An O atom (bonded to 3 Ga; 2.71 Å from the defect) at interstitial H (charge +1; as a hydroxyl; nearest metals Ga at 2.5 Å, Ga at 2.6 Å, Ga at 2.6 Å, Ga at 3.2 Å and Ga at 3.3 Å) in a-Ga₂O₃ was studied in DFT-r2SCAN (remark: not checked against measurements; a learned potential made the glass; without the cell's charged background, about 0.2 eV higher per unit of positive charge; with the core hole its sign may differ), where its initial-state chemical shift of the O 1s binding energy from its mean in the defect-free film equals 0.71 eV and its defect-induced initial-state shift in the O 1s binding energy of the same atom equals 0.07 eV.
An O atom (bonded to 3 In; 3.24 Å from the defect) at an O vacancy holding two H (charge 0; as two H on metals; the missing O was bonded to 4 In; nearest metals In at 2.2 Å, In at 2.2 Å, In at 2.2 Å, In at 2.3 Å and In at 3.7 Å) in a-In–Ga–Zn–O with cation ratio In:Ga:Zn = 4:1:1 was studied in DFT-r2SCAN (remark: not checked against measurements; a learned potential made the glass; includes a lasting rearrangement of the glass; with the core hole its sign may differ), where its initial-state chemical shift of the O 1s binding energy from its mean in the defect-free film equals -0.10 eV and its defect-induced initial-state shift in the O 1s binding energy of the same atom equals 0.09 eV.
An O atom (bonded to 1 In, 1 Ga and 2 Zn; to 1 In, 1 Ga and 1 Zn without the defect; 3.13 Å from the defect) at interstitial H (charge -1; as H on metal; nearest metals In at 1.8 Å, In at 2.5 Å, In at 2.9 Å, In at 3.2 Å and Zn at 3.3 Å) in amorphous In-Ga-Zn oxide (In:Ga:Zn = 2:1:3) was studied in DFT-r2SCAN (remark: not checked against measurements; a learned potential made the glass; usually not the lowest form at this charge; without the cell's charged background, about 0.2 eV higher per unit of positive charge; with the core hole its sign may differ), where its initial-state chemical shift of the O 1s binding energy from its mean in the defect-free film equals -0.33 eV and its defect-induced initial-state shift in the O 1s binding energy of the same atom equals 0.19 eV.
Within DFT-r2SCAN, an O atom (bonded to 2 In and 2 Zn; 3.18 Å from the defect) at interstitial H (charge +1; as a hydroxyl; nearest metals Zn at 2.3 Å, Zn at 2.5 Å, In at 2.6 Å, Zn at 2.9 Å and In at 2.9 Å) in amorphous InZnO_x (In/Zn = 1/1) (remark: not checked against measurements; a learned potential made the glass; without the cell's charged background, about 0.2 eV higher per unit of positive charge; with the core hole its sign may differ) is found to have an initial-state chemical shift of the O 1s binding energy from its mean in the defect-free film of 0.19 eV and a defect-induced initial-state shift in the O 1s binding energy of the same atom of 0.03 eV.
An O atom (bonded to 1 Ga and 3 Zn; 2.60 Å from the defect) at interstitial H (charge +1; as a hydroxyl; nearest metals Ga at 2.3 Å, Zn at 2.4 Å, Zn at 2.5 Å, Zn at 2.6 Å and In at 3.1 Å) in amorphous In-Ga-Zn oxide (In:Ga:Zn = 1:1:2) was studied in DFT-r2SCAN (remark: not checked against measurements; a learned potential made the glass; without the cell's charged background, about 0.2 eV higher per unit of positive charge; with the core hole its sign may differ), where its initial-state chemical shift of the O 1s binding energy from its mean in the defect-free film equals 0.13 eV and its defect-induced initial-state shift in the O 1s binding energy of the same atom equals 0.21 eV.
An O atom (bonded to 2 In, 1 Ga and 1 Zn; to 1 In, 1 Ga and 1 Zn without the defect; 2.97 Å from the defect) at interstitial H (charge -1; as a hydroxyl; nearest metals Ga at 2.4 Å, In at 2.5 Å, Zn at 2.6 Å, In at 2.7 Å and Zn at 2.7 Å) in amorphous InGaZnO₄ generated with a cooling rate of 270 K/ps was studied in DFT-r2SCAN (remark: not checked against measurements; a learned potential made the glass; it may ionize in a larger cell; metals trap two of the electrons, and in HSE06 such forms are almost never as stable as charge +1; includes a lasting rearrangement of the glass; without the cell's charged background, about 0.2 eV higher per unit of positive charge; with the core hole its sign may differ), where its initial-state chemical shift of the O 1s binding energy from its mean in the defect-free film equals -0.08 eV and its defect-induced initial-state shift in the O 1s binding energy of the same atom equals -0.08 eV.
Within DFT-r2SCAN, an O atom (bonded to 2 In and 2 Ga; to 1 In and 2 Ga without the defect; 3.02 Å from the defect) at an O vacancy holding one H (charge -1; as H on metal; the missing O was bonded to 1 In, 1 Ga and 2 Zn; nearest metals In at 1.8 Å, Zn at 2.0 Å, Zn at 2.3 Å, Ga at 2.7 Å and Ga at 3.5 Å) in a-In–Ga–Zn–O with cation ratio In:Ga:Zn = 2:1:1 (remark: not checked against measurements; a learned potential made the glass; it may ionize in a larger cell; metals trap two of the electrons, and in HSE06 such forms are almost never as stable as charge +1; without the cell's charged background, about 0.2 eV higher per unit of positive charge; with the core hole its sign may differ) is found to have an initial-state chemical shift of the O 1s binding energy from its mean in the defect-free film of -0.13 eV and a defect-induced initial-state shift in the O 1s binding energy of the same atom of -0.05 eV.
Within DFT-r2SCAN, an O atom (bonded to 3 Ga; 3.93 Å from the defect) at interstitial H (charge -1; as a hydroxyl; nearest metals Ga at 2.3 Å, Zn at 2.8 Å, Ga at 3.0 Å, Ga at 3.1 Å and Ga at 3.1 Å) in amorphous GaZnO_x (Ga/Zn = 5/1) (remark: not checked against measurements; a learned potential made the glass; metals trap two of the electrons, and in HSE06 such forms are almost never as stable as charge +1; without the cell's charged background, about 0.2 eV higher per unit of positive charge; with the core hole its sign may differ) is found to have an initial-state chemical shift of the O 1s binding energy from its mean in the defect-free film of 0.33 eV and a defect-induced initial-state shift in the O 1s binding energy of the same atom of -0.49 eV.
Within DFT-r2SCAN, an O atom (neighbours Zn at 2.02 Å (which has 4 O), Zn at 2.03 Å (4 O), Zn at 2.08 Å (4 O), In at 2.17 Å (6 O)) in amorphous InZnO_x (In/Zn = 1/3) (defect-free, quenched sample 4) (remark: not checked against measurements; a learned potential made the glass) is found to have an initial-state chemical shift of the O 1s binding energy from its mean in the defect-free film of 0.35 eV.
An O atom (bonded to 1 In and 3 Ga; to 1 In and 2 Ga without the defect; 2.47 Å from the defect) at interstitial H (charge -1; as H on metal; nearest metals Zn at 1.7 Å, Ga at 1.9 Å, Zn at 2.6 Å, Ga at 2.9 Å and In at 3.0 Å) in a-In–Ga–Zn–O with cation ratio In:Ga:Zn = 1:2:1 was studied in DFT-r2SCAN (remark: not checked against measurements; a learned potential made the glass; usually not the lowest form at this charge; includes a lasting rearrangement of the glass; without the cell's charged background, about 0.2 eV higher per unit of positive charge; with the core hole its sign may differ), where its initial-state chemical shift of the O 1s binding energy from its mean in the defect-free film equals -0.44 eV and its defect-induced initial-state shift in the O 1s binding energy of the same atom equals -0.02 eV.
Within DFT-r2SCAN, an O atom (bonded to 1 In, 1 Ga and 1 Zn; to 1 In, 2 Ga and 1 Zn without the defect; 2.94 Å from the defect) at an O vacancy (charge +2; the missing O was bonded to 1 In, 1 Ga and 2 Zn; nearest metals Zn at 2.1 Å, In at 2.5 Å, Ga at 2.6 Å, Zn at 2.7 Å and Zn at 3.5 Å) in a-In–Ga–Zn–O with cation ratio In:Ga:Zn = 4:2:3 (remark: not checked against measurements; a learned potential made the glass; includes a lasting rearrangement of the glass; without the cell's charged background, about 0.2 eV higher per unit of positive charge; with the core hole its sign may differ) is found to have an initial-state chemical shift of the O 1s binding energy from its mean in the defect-free film of -0.28 eV and a defect-induced initial-state shift in the O 1s binding energy of the same atom of -0.29 eV.
Within DFT-r2SCAN, an O atom (neighbours Ga at 1.92 Å (which has 4 O), Zn at 1.99 Å (4 O), In at 2.15 Å (5 O), In at 2.48 Å (6 O); 2.55 Å from the defect) at an O vacancy (charge 0; the missing O was bonded to 2 In, 1 Ga and 1 Zn; nearest metals In at 1.4 Å, Ga at 1.7 Å, Zn at 2.5 Å, In at 2.5 Å and In at 3.7 Å) in a-In–Ga–Zn–O with cation ratio In:Ga:Zn = 3:1:1 (remark: not checked against measurements; a learned potential made the glass; with the core hole its sign may differ) is found to have an initial-state chemical shift of the O 1s binding energy from its mean in the defect-free film of 0.33 eV and a defect-induced initial-state shift in the O 1s binding energy of the same atom of 0.56 eV.